DFT results

| crystal | space group | system | theory | result |
|---|---|---|---|---|
| Ga2 N3 Sc1 | P63mc, #186 | - | GW (G₀W₀@PBE) | calculated band gap 3.0 eV |
| wurtzite GaSb | P63mc | -1% biaxial strain in the (0001) plane | PET-OMAD-S+D3(BJ) (machine-learned potential) | energy relative to the unstrained cell 1.988 meV/atom; mean in-plane stress, positive in tension -1.188 GPa |
| Zn5Se2Te3 | R3m | - | r²SCAN+D3(BJ) | calculated smallest direct gap 1.123 eV |
| Cu1 Ni1 | Pm-3m, #221 | - | WC | density of states at the Fermi level 1.504 states/eV per atom; mean Fermi velocity 1.850 10⁵ m/s; spin polarisation near the Fermi level -61.73 %; largest spin moment on one atom 0.139 μB; energy relative to the CuPt type structure 70.26 meV/atom |